First-principles data

r2SCAN on r2SCAN+rVV10 geometries run on bare (111)-oriented copper surface, surface Cu atom (bonded to 9 Cu, and to B and Cl of the adsorbate; 0.1 Å above the adsorbate-free surface's top heavy atom; one of 3 alike) beside intact adsorbed BCl3, coverage 1.14 per nm² finished: Cu Bader charge (ground state) = 0.11 e, q_Bader(Cu) with the core hole (hole charge included) = 0.62 e
DFT (r2SCAN) run on excess Cu atom dissolved in P-doped SiO2 glass with P:Si of 1:8, charge +1, mean over cells' lowest sites (remark: the glass is a bond-switching model) finished: QTAIM charge of Cu = 0.76 e, total magnetization = 0 μ_B
r2SCAN+rVV10 run on lone copper (Cu) atom on free-standing monolayer h-BN with an isolated B vacancy, lattice stretched 6% in both in-plane directions, where it lands finished: QTAIM charge of Cu = 1.05 e, m_Hirshfeld(Cu) = 0.83 μ_B, total magnetization = 2 μ_B, distance of closest approach between Cu and N atoms = 1.85 Å
DFT (r2SCAN) run on cubic Ru (space group Fm-3m, no. 225), Cu on Ru's site at the coherent twin boundary on (111) finished: Q_Bader(Cu), site nearest the fault plane = 0.07 e, distance between copper and its closest atom, for Cu on the site nearest the fault plane = 2.665 Å, Bader charge of Cu far from the fault = 0.06 e, nearest-neighbor distance of Cu far from the fault = 2.697 Å, V_rel (far from the fault) = -1.1 Å³
DFT (r2SCAN) run on tetragonal AlTiN2 (space group I4_1/amd, no. 141), interstitial Cu atom, an ordered alloy finished: q_Bader(Cu) = 0.09 e, Cu site moment, m(Cu) = 0.0 μ_B, relaxation volume ΔV_rel = 18.5 Å³, shortest copper-nitrogen distance = 1.85 Å, shortest copper-aluminum distance = 2.12 Å, shortest copper-titanium distance = 2.24 Å
DFT (r2SCAN) run on substitutional Cu on the Ni site in amorphous Zr61Ni39, mean over sites (remark: a learned potential made the glass) finished: QTAIM charge of Cu = -1.08 e, atomic volume of Cu from Bader analysis = 18.0 Å³, m_Cu = 0.0 μ_B, distance from Cu to its nearest neighbor = 2.50 Å
DFT (r2SCAN) run on MoP (space group P-6m2), Cu migration by the vacancy mechanism, on P's site, paired with a vacancy of P finished: Bader charge on Cu at the saddle point = -0.37 e, magnetic moment of Cu at the transition state = 0.0 μ_B, V_rel (saddle point) = -2.4 Å³, closest Cu-Mo contact in the saddle-point configuration = 2.51 Å, closest Cu-P contact in the saddle-point configuration = 3.06 Å
DFT (r2SCAN) run on Cu atom dissolved interstitially in amorphous Ta50C25N25, relaxed from the largest voids, mean over sites (remark: a learned potential made the glass) finished: Bader charge of Cu at its equilibrium site = -0.09 e, VB(Cu), relaxed site = 12.1 Å³, on-site magnetic moment of copper in its relaxed configuration = 0.0 μ_B, nearest-neighbor distance of Cu in the relaxed structure = 2.08 Å